- Hf2SnN MAX phase (P63/mmc, #194), (0001) face: PBEsol surface energy 1.65 J/m²
- tetragonal InPaO4 (I41/amd, #141), (112) face: r²SCAN ionization potential 6.77 eV
- TiRh8 (I4/mmm): r²SCAN volume 13.9 Å³ per atom
- monoclinic BaAuO2 (C2/m, #12), v(O)^0 defect, μ_O at the O-rich limit: r²SCAN defect formation energy 2.11 eV
- trigonal BaSi2 (P-3m1): r²SCAN+rVV10 shear modulus 43 GPa, Young's modulus 104 GPa
- tetragonal Er5GeS4 (I4/m, #87): r²SCAN bulk modulus 97 GPa
- monoclinic Bi2W3O10(TeO3)2 (C2/c, #15): r²SCAN+rVV10 volume 13.6 Å³ per atom
- monoclinic C4S2F12 (P21/c, #14), (10-3) face: r²SCAN+rVV10 surface energy 0.14 J/m²
- monoclinic MgGeBr4 (P2/m, #10): HSE06 calculated band gap 3.52 eV
- double perovskite tricalcium tungstate: r²SCAN+U (on a learned potential's structures, which DFT didn't relax again where its forces were small, with any size correction from that potential's own relaxations) migration barrier for O by vacancies along the easiest path 1.10 eV
- MgSn2O5 (Cmcm): HSE06 calculated band gap 3.67 eV
- rhombohedral W7Ni6 (R-3m, #166): r²SCAN bulk modulus 298 GPa
- monoclinic dysprosium oxide, Cl(i) defect: r²SCAN (remark: with the framework broken) binding energy of one added Cl atom -2.88 eV
- MnCoAl2 (P4/mmm): r²SCAN largest atomic moment 2.90 μB, magnetisation 0.60 T, size of the spin polarisation at Fermi level 10 %, lead of parallel spins over the best other order 58 meV per magnetic atom
- monoclinic Y3Au7Si4 (C2/m, #12): r²SCAN bulk modulus 125 GPa
- Sn2Sb2Se5 (Pnma): HSE06 calculated band gap 0.88 eV
- monoclinic BaMgP2O7 (barium magnesium pyrophosphate) (P21/c, #14), (100) face: r²SCAN surface energy 0.65 J/m²
- cubic LuCu6O8 (Fm-3m, #225), (111) face: r²SCAN+U+rVV10 surface energy 1.73 J/m²
- orthorhombic KRhCd3 (Imma, #74), (010) face: r²SCAN+rVV10 work function 2.96 eV
- orthorhombic Rh2CuZn3 (Cmmm, #65), (010) face: r²SCAN adsorption energy of CO by r2SCAN -1.87 eV
- Sr2Ag6In (Cmcm), neutral Sr vacancy: r²SCAN change of the net moment by a vacancy 0.00 μB
- monoclinic Mg2HgTe3 (Cc, #9): G₀W₀@r²SCAN (with r²SCAN's spin-orbit coupling added) calculated least direct gap by G0W0 with spin-orbit coupling 2.21 eV, calculated excess of the least direct gap over the band gap by G0W0 with spin-orbit coupling 0.00 eV
- hexagonal Mn3Fe2Ge3 (P63/mcm, #193), (11-22) face: r²SCAN work function 4.34 eV
- ZnHf6N3 (P21/m), (100) surface: r²SCAN surface energy 1.76 J/m²